Simulation summary

| compound | theory | remark | result |
|---|---|---|---|
| a single Zn adatom at a close-packed step of W(110) | transition-state theory on RPBE with r²SCAN+rVV10's prefactor | the same calculation in r2SCAN+rVV10 missed its lab check on barriers | rate per path of hopping along the step's foot (25 °C) 4.6e+07 s⁻¹; rate per path of hopping along the step's foot (100 °C) 4.2e+08 s⁻¹; rate per path of hopping along the step's foot (250 °C) 5.2e+09 s⁻¹; rate per path of hopping along the step's foot (400 °C) 2.1e+10 s⁻¹ |
| single Zn adatom at a close-packed step of V(110) | transition-state theory on PBEsol | the same calculation in r2SCAN+rVV10 missed its lab check on barriers | rate per path of hopping along the step's foot (25 °C) 1.4e+09 s⁻¹; rate per path of hopping along the step's foot (100 °C) 6e+09 s⁻¹; rate per path of hopping along the step's foot (250 °C) 3.2e+10 s⁻¹; rate per path of hopping along the step's foot (400 °C) 8.3e+10 s⁻¹ |
| single Sb adatom at a close-packed step of Al(100) | transition-state theory on RPBE with r²SCAN+rVV10's prefactor | the same calculation in r2SCAN+rVV10 missed its lab check on barriers | rate per path of hopping along the step's foot (25 °C) 1.5e+06 s⁻¹; rate per path of hopping along the step's foot (100 °C) 2.6e+07 s⁻¹; rate per path of hopping along the step's foot (250 °C) 6.7e+08 s⁻¹; rate per path of hopping along the step's foot (400 °C) 4.1e+09 s⁻¹ |
| single Pt atom adsorbed at an A-type, square-microfaceted step of Zn(0001) | transition-state theory on r²SCAN+rVV10 | this method missed its lab check on barriers; the adatom is metastable, as it's lower once it enters or rearranges the surface; probably depends on the cell's size; the prefactor is assumed, and may be tenfold off | rate per path of hopping along the step's foot (25 °C) 2.7e+10 s⁻¹; rate per path of hopping along the step's foot (100 °C) 1e+11 s⁻¹; rate per path of hopping along the step's foot (250 °C) 4.9e+11 s⁻¹ |